Simulation summary

With r2SCAN meta-GGA, we obtain for an O atom (bonded to 2 In and 1 Ga; 2.59 Å from the defect) at an O vacancy holding one H (charge -1; as H on metal; the missing O was bonded to 1 In and 2 Ga; nearest metals Ga at 1.3 Å, Ga at 2.0 Å, In at 2.2 Å, Ga at 3.5 Å and Ga at 3.6 Å) in amorphous In-Ga-O with In:Ga = 1:5 (remark: such values missed their lab check; a learned potential made the glass; metals trap two of the electrons, and in HSE06 such forms are almost never as stable as charge +1) a C_Q(¹⁷O) of 5.17 MHz and an electric-field-gradient (EFG) asymmetry η of 0.63. With HSE06 on r2SCAN geometries, we obtain for an O atom (bonded to 2 In, 1 Ga and 1 Zn; 3.24 Å from the defect) at an O vacancy (charge 0; the missing O was bonded to 1 In, 1 Ga and 1 Zn; nearest metals Zn at 2.1 Å, In at 2.3 Å, Ga at 2.5 Å, Ga at 2.6 Å and Zn at 3.2 Å) in amorphous In-Ga-Zn-O (In:Ga:Zn = 3:2:1) (remark: such values missed their lab check; a learned potential made the glass) a C_Q(¹⁷O) of 2.84 MHz. Calculations on an O atom (bonded to 2 Ga and 1 Zn at 1.82 to 1.97 Å) (the higher in coupling of 2 such) in amorphous Ga-Zn oxide (Ga:Zn = 2:1) (defect-free, quenched sample 8) with r2SCAN meta-GGA (remark: such values missed their lab check; a learned potential made the glass) yield a C_Q(¹⁷O) of 5.95 MHz and an electric-field-gradient (EFG) asymmetry η of 0.51. Calculations on an O atom (bonded to 4 In at 2.11 to 2.37 Å) in amorphous In-Ga-O with In:Ga = 1:1 (defect-free, quenched sample 6) with HSE06 on r2SCAN geometries (remark: such values missed their lab check; a learned potential made the glass) yield a C_Q(¹⁷O) of -2.09 MHz. Calculations on an O atom (bonded to 3 In and 1 Ga; to 2 In and 1 Ga without the defect; 3.69 Å from the defect) at interstitial H (charge +1; as a hydroxyl; nearest metals In at 2.3 Å, Ga at 2.4 Å, Ga at 2.7 Å, In at 3.0 Å and In at 3.2 Å) in amorphous In-Ga-O with In:Ga = 2:1 with HSE06 on r2SCAN geometries (remark: such values missed their lab check; a learned potential made the glass) yield a C_Q(¹⁷O) of 4.50 MHz. Calculations on an O atom (bonded to 2 Ga and 2 Zn at 1.90 to 2.05 Å) in amorphous In-Ga-Zn-O (In:Ga:Zn = 2:1:2) (defect-free, quenched sample 6) with r2SCAN meta-GGA (remark: such values missed their lab check; a learned potential made the glass) yield a C_Q(¹⁷O) of -2.37 MHz and an electric-field-gradient (EFG) asymmetry η of 0.74. With r2SCAN meta-GGA, we obtain for an O atom (of a hydroxyl; neighbours Ga at 1.87 Å (which has 4 O), Zn at 2.03 Å (4 O); H at 0.976 Å; 0.98 Å from the defect) at interstitial H (charge -1; as a hydroxyl; nearest metals Ga at 2.3 Å, Zn at 2.4 Å, Ga at 2.6 Å, Ga at 2.7 Å and Zn at 2.8 Å) in amorphous Ga-Zn-O with Ga:Zn = 1:2 (remark: such values missed their lab check; a learned potential made the glass; it may ionize in a larger cell; metals trap two of the electrons, and in HSE06 such forms are almost never as stable as charge +1) a C_Q(¹⁷O) of 6.94 MHz and an electric-field-gradient (EFG) asymmetry η of 0.55. With LAK on r2SCAN geometries, we obtain for an O atom (bonded to 2 Ga; to 1 In and 2 Ga without the defect; 2.67 Å from the defect) at an O vacancy holding one H (charge -1; as H on metal; the missing O was bonded to 2 In and 1 Ga; nearest metals Ga at 1.6 Å, In at 2.4 Å, In at 2.5 Å, Ga at 3.2 Å and Ga at 3.4 Å) in amorphous In-Ga-O with In:Ga = 1:2 (remark: such values missed their lab check; a learned potential made the glass; metals trap two of the electrons, and in HSE06 such forms are almost never as stable as charge +1; includes a lasting rearrangement of the glass) a C_Q(¹⁷O) of -6.21 MHz. Calculations on an O atom (bonded to 3 In and 1 Zn; 3.38 Å from the defect) at an O vacancy (charge +2; the missing O was bonded to 3 In; nearest metals In at 2.2 Å, In at 2.4 Å, In at 2.7 Å, Ga at 2.8 Å and Zn at 3.3 Å) in amorphous In-Ga-Zn oxide (In:Ga:Zn = 2:3:1) with r2SCAN meta-GGA (remark: such values missed their lab check; a learned potential made the glass) yield a C_Q(¹⁷O) of -2.18 MHz and an electric-field-gradient (EFG) asymmetry η of 0.56. Calculations on an O atom (bonded to 2 Ga and 1 Zn at 1.81 to 1.94 Å) (the lower in coupling of 2 such) in amorphous In-Ga-Zn oxide (In:Ga:Zn = 1:4:1) (defect-free, quenched sample 4) with r2SCAN meta-GGA (remark: such values missed their lab check; a learned potential made the glass) yield a C_Q(¹⁷O) of 4.85 MHz and an electric-field-gradient (EFG) asymmetry η of 0.62. Calculations on an O atom (bonded to 3 In and 1 Zn at 2.06 to 2.26 Å) in amorphous In-Ga-Zn-O (In:Ga:Zn = 3:1:1) (defect-free, quenched sample 6) with r2SCAN meta-GGA (remark: such values missed their lab check; a learned potential made the glass) yield a C_Q(¹⁷O) of 2.20 MHz and an electric-field-gradient (EFG) asymmetry η of 0.70. With r2SCAN meta-GGA, we obtain for an O atom (bonded to 1 In, 2 Ga and 1 Zn; 3.44 Å from the defect) at interstitial H (charge +1; as a hydroxyl; nearest metals Zn at 2.3 Å, Zn at 2.6 Å, In at 2.7 Å, Ga at 2.7 Å and Zn at 2.7 Å) in amorphous InGaZnO4 quenched at 270 K/ps (remark: such values missed their lab check; a learned potential made the glass) a C_Q(¹⁷O) of 3.06 MHz and an electric-field-gradient (EFG) asymmetry η of 0.39. With LAK on r2SCAN geometries, we obtain for an O atom (bonded to 1 Ga and 3 Zn; 2.69 Å from the defect) at interstitial H (charge +1; as a hydroxyl; nearest metals Ga at 2.4 Å, Ga at 2.4 Å, Zn at 2.5 Å, Zn at 2.6 Å and Zn at 2.9 Å) in amorphous Ga-Zn-O with Ga:Zn = 1:1 (remark: such values missed their lab check; a learned potential made the glass) a C_Q(¹⁷O) of 3.28 MHz. Calculations on an O atom (bonded to 4 Zn; 2.97 Å from the defect) at an O vacancy holding one H (charge +1; as H on metal; the missing O was bonded to 1 Ga and 2 Zn; nearest metals Zn at 1.8 Å, Ga at 1.8 Å, Ga at 2.8 Å, Zn at 2.9 Å and Zn at 3.4 Å) in amorphous In-Ga-Zn-O (In:Ga:Zn = 1:3:6) with r2SCAN meta-GGA (remark: such values missed their lab check; a learned potential made the glass; the sign means little, as η is near 1) yield a C_Q(¹⁷O) of 1.10 MHz and an electric-field-gradient (EFG) asymmetry η of 0.93. With HSE06 on r2SCAN geometries, we obtain for an O atom (bonded to 3 Ga; 2.70 Å from the defect) at an O vacancy (charge +2; the missing O was bonded to 1 In and 2 Ga; nearest metals Ga at 2.1 Å, Ga at 2.3 Å, In at 3.2 Å, In at 3.4 Å and Ga at 3.5 Å) in amorphous In-Ga-Zn-O (In:Ga:Zn = 1:2:1) (remark: such values missed their lab check; a learned potential made the glass; the structure isn't a minimum in HSE06; includes a lasting rearrangement of the glass; the sign means little, as η is near 1) a C_Q(¹⁷O) of -4.64 MHz. With HSE06 on r2SCAN geometries, we obtain for an O atom (bonded to 3 Ga; 3.75 Å from the defect) at an O vacancy with one H 2.2 Å away (charge -1; as H on metal; the missing O was bonded to 2 Ga and 1 Zn; the metals nearest to the vacant site are Ga at 1.6 Å, Ga at 1.7 Å, Zn at 2.4 Å, Ga at 3.0 Å and Ga at 3.1 Å) in amorphous Ga-Zn-O with Ga:Zn = 5:1 (remark: such values missed their lab check; a learned potential made the glass; metals trap two of the electrons) a C_Q(¹⁷O) of 5.59 MHz.